{"compound": "Fe₆Al₃V₂Si", "space_group": "Cmmm", "method": "PBEsol", "polycrystalline shear modulus in the Voigt-Reuss-Hill approximation [GPa]": 140.5, "Hill-averaged Young's modulus [GPa]": 351.0, "ω_max(Γ) of the simulation cell [cm^-1]": 416.7, "E_mix (ref. Fe₂AlSi and Fe₂AlV, both P4/mmm) [meV/atom]": -43.03, "VRH Poisson's ratio": 0.249, "isotropic aggregate VP [km s⁻¹]": 7.849}
{"compound": "BaAgAu₂Zn", "space_group": "I4̄m2", "method": "PBEsol", "E_f [eV/atom]": -0.38}
{"compound": "KInO₂", "space_group": "Pna2₁", "method": "LDA", "remark": "doubtful", "hole eff. mass (directional harmonic avg.) [m_0]": 1.630}
{"compound": "HfV₂B₆", "space_group": "P6/mmm", "method": "PBEsol", "E_f [eV/atom]": -0.82}
{"compound": "MgFePt2", "space_group": "P4/mmm", "system": "-0.5% biaxial strain in the (001) plane", "method": "r²SCAN+SOC", "near-Fermi-level density of states (DOS, window half-width ≈ 0.2 eV) [states/eV per atom]": 0.482, "highest spin magnetic moment among all atomic sites [μB]": 3.328, "highest atom-resolved orbital moment mL in absolute value [μB]": 0.061}
{"compound": "Zr6AuAg", "space_group": "Pm-3", "method": "r2SCAN", "E_f [eV/atom]": -0.20}
{"compound": "TiNb₂", "space_group": "I4/mmm", "method": "AM05", "near-Fermi-level density of states (DOS, window half-width ≈ 0.2 eV) [states/eV per atom]": 1.787, "⟨vF⟩ [10⁵ m/s]": 3.278}
{"compound": "InSb (indium antimonide)", "space_group": "I4₁/amd", "method": "r²SCAN+D3(BJ)-ATM", "near-Fermi-level density of states (DOS, window half-width ≈ 0.2 eV) [states/eV per atom]": 0.493}
{"compound": "Ga₂TeSe", "space_group": "P4mm", "method": "optB88-vdW", "volume [A^3/atom]": 25.3}
{"compound": "Ga₃AlN₄", "space_group": "R3m", "system": "[112̄0] axis strained uniaxially by +0.8%", "method": "LDA", "calculated band gap [eV]": 2.15, "measured": "Al0.25Ga0.75N (alloy, amorphous): optical gap 4.1 eV (film, from transmission cutoff near 300 nm, UV-visible transmission)"}
{"compound": "SnSi4C5", "space_group": "I-4m2", "method": "r2SCAN", "volume [A^3/atom]": 11.3}
{"compound": "Ga₂Al₃P₄As", "space_group": "Imm2", "method": "HSE06", "remark": "without LO-TO splitting", "highest optical phonon frequency at Γ [cm^-1]": 471}
{"compound": "Zn₃SeTe₂", "space_group": "Pmm2", "method": "PET-MAD-S 1.6 (machine-learned potential)", "lowest zone-center optical phonon frequency (negative if imaginary) [cm^-1]": 40.95, "κl,avg (300 K) [W/m·K]": 11.98, "isotopically pure lattice thermal conductivity κ_pure at room temperature, averaged over x, y and z [W/m·K]": 12.42}
{"compound": "MgBeZn₂Te₄", "space_group": "R3m", "method": "HSE06", "remark": "without LO-TO splitting", "highest optical phonon frequency at Γ [cm^-1]": 475}
{"compound": "In2Ga3BP6", "space_group": "Pmm2", "method": "HSE06", "calculated direct gap Eg,dir [eV]": 1.162}
{"compound": "Cd2Zn3S2Te3", "space_group": "R3m", "system": "at 1.5 GPa", "method": "r2SCAN", "volume [A^3/atom]": 26.5}
{"compound": "IrSbTe", "space_group": "Pca21", "method": "BEEF-vdW", "calculated band gap [eV]": 0.58}
{"compound": "K2MgH3F", "space_group": "Immm", "system": "+2% biaxial strain in the (001) plane, other dimensions held", "method": "PBEsol", "lowest zone-center optical phonon frequency (negative if imaginary) [cm^-1]": 102.5, "relative permittivity εr (electronic contribution, averaged over directions)": 2.838, "static refractive index n(0) averaged over directions": 1.685}
{"compound": "Rb₃ClI₂", "space_group": "P3̄m1", "method": "MACE-MPA-0 (machine-learned potential)", "lowest zone-center optical phonon frequency (negative if imaginary) [cm^-1]": 35.70}
{"compound": "CsRbLi₂Te₂", "space_group": "P4mm", "method": "PBEsol", "static dielectric constant": 8.7}
{"compound": "FeCo₂Ni₅", "space_group": "P2/m", "method": "r2SCAN", "E_f [eV/atom]": -0.03}
{"compound": "BaTa₂F₆", "space_group": "P3̄1m", "method": "r2SCAN", "calculated band gap [eV]": 0.42}
{"compound": "MoTi₃C₄", "space_group": "I4/mmm", "method": "r2SCAN", "crystal density [g/cc]": 5.905, "average nearest-neighbor distance ⟨dNN⟩ [Å]": 2.152, "lattice parameter a [Å]": 4.319, "cell parameter along the c axis [Å]": 8.672, "mean bond length between the Mo site and its 6 nearest neighbours [Å]": 2.171}
{"compound": "Pb2HfZrO6", "space_group": "P1", "system": "at 3 GPa", "method": "PBEsol", "lattice parameter a [Å]": 4.110, "lattice parameter b [Å]": 5.779, "cell parameter along the c axis [Å]": 5.835, "crystal density [g/cc]": 9.345, "average nearest-neighbor distance ⟨dNN⟩ [Å]": 2.115, "min. Zr–1NN distance [Å]": 2.002}